Crystal & Symmetry & Method & Result \\
\hline
orthorhombic copper(II) sulfide & - & r²SCAN & twice the first moment of the Eliashberg function α²F(ω) in r2SCAN 118 meV²; α²F-weighted log-average phonon energy from r2SCAN 8.7 meV \\
Ba2 Pt1 & R$\bar{3}$m, #166 & r²SCAN & twice the first moment of the Eliashberg function α²F(ω) in r2SCAN 8 meV²; ω$_{ln}$ 6.6 meV \\
La2 P1 Se1 & R$\bar{3}$m, #166 & r²SCAN & twice the first moment of the Eliashberg function α²F(ω) in r2SCAN 90 meV²; α²F-weighted log-average phonon energy from r2SCAN 16.1 meV \\
Ni1 Pd3 Si4 & P2$_1$/m, #11 & r²SCAN & twice the first moment of the Eliashberg function α²F(ω) in r2SCAN 188 meV²; ω$_{ln}$ 18.0 meV \\
Al3 Pm1 & P6$_3$/mmc, #194 & r²SCAN & twice the first moment of the Eliashberg function α²F(ω) in r2SCAN 215 meV²; α²F-weighted log-average phonon energy from r2SCAN 21.8 meV \\
Ag3 Cd1 & I4/mmm, #139 & r²SCAN & twice the first moment of the Eliashberg function α²F(ω) in r2SCAN 31 meV²; α²F-weighted log-average phonon energy from r2SCAN 10.8 meV \\
orthorhombic Ni$_3$Sn$_2$ & - & r²SCAN & twice the first moment of the Eliashberg function α²F(ω) in r2SCAN 75 meV²; ω$_{ln}$ 15.8 meV \\
KAg3Al2 & Cmcm & r²SCAN & twice the first moment of the Eliashberg function α²F(ω) in r2SCAN 104 meV²; α²F-weighted log-average phonon energy from r2SCAN 14.8 meV \\
Hf2AlC MAX phase & P63/mmc & r²SCAN & twice the first moment of the Eliashberg function α²F(ω) in r2SCAN 230 meV²; α²F-weighted log-average phonon energy from r2SCAN 21.4 meV \\
ScHfGe4 & Amm2 & r²SCAN & twice the first moment of the Eliashberg function α²F(ω) in r2SCAN 137 meV²; ω$_{ln}$ 17.9 meV \\
As2 Te1 Y3 & P$\bar{3}$m1, #164 & r²SCAN & twice the first moment of the Eliashberg function α²F(ω) in r2SCAN 60 meV²; α²F-weighted log-average phonon energy from r2SCAN 17.6 meV \\
Be1 Ho5 S4 & I4/m, #87 & r²SCAN & twice the first moment of the Eliashberg function α²F(ω) in r2SCAN 175 meV²; ω$_{ln}$ 18.5 meV \\
As2 Th1 Y1 & I4$_1$/amd, #141 & r²SCAN & twice the first moment of the Eliashberg function α²F(ω) in r2SCAN 75 meV²; α²F-weighted log-average phonon energy from r2SCAN 16.0 meV; thermodynamic critical field H$_c$ at 0 K 0 mT \\
Rh3Zn4 & R-3 & r²SCAN & twice the first moment of the Eliashberg function α²F(ω) in r2SCAN 49 meV²; α²F-weighted log-average phonon energy from r2SCAN 14.0 meV \\
Cu3Zn2Al & Cmmm & r²SCAN & twice the first moment of the Eliashberg function α²F(ω) in r2SCAN 101 meV²; α²F-weighted log-average phonon energy from r2SCAN 13.7 meV \\
Al2 C2 V3 W1 & P3m1, #156 & r²SCAN & twice the first moment of the Eliashberg function α²F(ω) in r2SCAN 540 meV²; α²F-weighted log-average phonon energy from r2SCAN 30.8 meV \\
C3 Ga1 Hf4 & P6$_3$/mmc, #194 & r²SCAN & twice the first moment of the Eliashberg function α²F(ω) in r2SCAN 229 meV²; α²F-weighted log-average phonon energy from r2SCAN 14.0 meV \\
Nd1 Ni1 Pt2 Si1 & P4mm, #99 & r²SCAN & twice the first moment of the Eliashberg function α²F(ω) in r2SCAN 142 meV²; ω$_{ln}$ 14.9 meV \\
Ba2 Ca1 Ge2 N2 & P2$_1$/m, #11 & r²SCAN & twice the first moment of the Eliashberg function α²F(ω) in r2SCAN 200 meV²; α²F-weighted log-average phonon energy from r2SCAN 17.6 meV \\
Cu2 In1 Pa1 & Fm$\bar{3}$m, #225 & r²SCAN & twice the first moment of the Eliashberg function α²F(ω) in r2SCAN 34 meV²; α²F-weighted log-average phonon energy from r2SCAN 10.2 meV \\
Ho6BeS5 & C2/m & r²SCAN & twice the first moment of the Eliashberg function α²F(ω) in r2SCAN 214 meV²; ω$_{ln}$ 17.8 meV \\
Al2 Ca3 Si2 & Immm, #71 & r²SCAN & twice the first moment of the Eliashberg function α²F(ω) in r2SCAN 140 meV²; ω$_{ln}$ 20.0 meV \\